DFT results

When H2O adsorbed on Si/Ti-terminated Ti5Si3(0001) is calculated with rev-vdW-DF2 (remark: the program warned about an electronic state), the shortest bond from adsorbate O to surface Ti is 2.19 Å and the O-H bond length within the adsorbate is 0.98 Å.

When MoO2Cl2 adsorbed on TiN(111) terminated by a complete F layer on the sites of the next N layer (undissociated, 1.08 molecules/nm²) is calculated with rev-vdW-DF2 (remark: partly dissociated, with a bond stretched by over 18%; an idealized termination; at best metastable, as a reacted form is lower in r2SCAN+rVV10; a bond of the surface opens), the shortest bond from adsorbate O to surface Ti is 1.98 Å.